Simulation summary

α-MnMoO4-type chromium(III) vanadate (No. 12) by r2SCAN+U -> density 3.93 g/cm³, energy above competing phases 12 meV/atom
Ba₅In₂Sb₆ (No. 55) by r2SCAN+rVV10 -> density 5.53 g/cm³, energy above competing phases -13 meV/atom, cohesive energy 3.61 eV/atom [lab value: density = 5.59 g/cm³ (orthorhombic, calculated from lattice parameters)]
MgSnBi₂ (No. 122) by r2SCAN+rVV10 -> density 6.27 g/cm³, energy above competing phases 99 meV/atom, cohesive energy 2.62 eV/atom, states at Fermi level 0.00 per eV per atom
In3AsS2 (Pmn21) by r2SCAN+rVV10 -> density 4.71 g/cm³, energy above competing phases 61 meV/atom, cohesive energy 3.39 eV/atom
MnNi₂In₄ (No. 123) by DFT (r2SCAN) -> density 8.43 g/cm³, energy above competing phases 43 meV/atom, cohesive energy 3.30 eV/atom, states at Fermi level 0.38 per eV per atom
K₂NaMnO₄ (No. 70) by r2SCAN+U -> density 2.94 g/cm³, energy above competing phases -14 meV/atom
VCo (No. 227) by DFT (r2SCAN) -> density 7.72 g/cm³, energy above competing phases 179 meV/atom, cohesive energy 4.68 eV/atom, states at Fermi level 1.03 per eV per atom
BaCuSn₂ (No. 63) by DFT (r2SCAN) -> density 6.63 g/cm³, energy above competing phases 25 meV/atom, cohesive energy 3.59 eV/atom, states at Fermi level 0.45 per eV per atom
HgCd₂S₃ (No. 9) by DFT (r2SCAN) -> density 5.64 g/cm³, energy above competing phases 15 meV/atom, cohesive energy 2.52 eV/atom
CaOsSi₂ (No. 11) by DFT (r2SCAN) -> density 6.53 g/cm³, energy above competing phases 6 meV/atom, cohesive energy 5.47 eV/atom, states at Fermi level 0.38 per eV per atom
titanium disulphide (TiS₂) (No. 164) by DFT (r2SCAN) -> density 3.07 g/cm³, energy above competing phases -33 meV/atom, cohesive energy 5.03 eV/atom [lab value: density = 3.24 g/cm³, cohesive energy = 326.2 kcal/mol (CdI2 type)]
MgAl₂SiN₄ (No. 31) by r2SCAN+rVV10 -> density 3.22 g/cm³, energy above competing phases 4 meV/atom, cohesive energy 5.71 eV/atom
MnRhGe (No. 62) by DFT (r2SCAN) -> density 8.55 g/cm³, energy above competing phases 23 meV/atom, cohesive energy 4.69 eV/atom, states at Fermi level 0.26 per eV per atom
CaZrGeO5 (P-1) by DFT (r2SCAN) -> density 4.43 g/cm³, energy above competing phases 10 meV/atom, cohesive energy 6.21 eV/atom
HfZr4N5 (I4/m) by DFT (r2SCAN) -> density 8.52 g/cm³, energy above competing phases 30 meV/atom, cohesive energy 7.24 eV/atom, states at Fermi level 0.32 per eV per atom
GdScS₃ (No. 62) by DFT (r2SCAN) -> density 4.60 g/cm³, energy above competing phases -3 meV/atom, cohesive energy 5.67 eV/atom
niobium indium carbide MAX phase (No. 194) by DFT (r2SCAN) -> density 8.21 g/cm³, energy above competing phases -48 meV/atom, cohesive energy 6.24 eV/atom, states at Fermi level 0.42 per eV per atom [lab value: density = 8.3 g/cm³]
K₂MgGeTe₄ (No. 121) by r2SCAN+rVV10 -> density 4.37 g/cm³, energy above competing phases -28 meV/atom, cohesive energy 3.07 eV/atom
CaMg₄Ir (No. 51) by DFT-PBEsol -> density 4.01 g/cm³, energy above competing phases 16 meV/atom, states at Fermi level 0.51 per eV per atom
Rb2S5 (P212121) by r2SCAN+rVV10 -> density 2.83 g/cm³, energy above competing phases -17 meV/atom, cohesive energy 3.18 eV/atom [lab value: density = 2.618 g/cm³ (orthorhombic)]
Hf₃CBi (No. 221) by r2SCAN+rVV10 -> density 13.43 g/cm³, energy above competing phases 355 meV/atom, cohesive energy 6.32 eV/atom, states at Fermi level 0.85 per eV per atom
Al2Te2Se (Cc) by r2SCAN+rVV10 -> density 4.33 g/cm³, energy above competing phases 16 meV/atom, cohesive energy 3.71 eV/atom
La₃Si₂O (No. 15) by DFT (r2SCAN) -> density 5.35 g/cm³, energy above competing phases 84 meV/atom, cohesive energy 5.50 eV/atom, states at Fermi level 0.55 per eV per atom
tetragonal double perovskite Sr₂CdWO₆ by DFT (r2SCAN) -> density 6.91 g/cm³, energy above competing phases 17 meV/atom, cohesive energy 5.57 eV/atom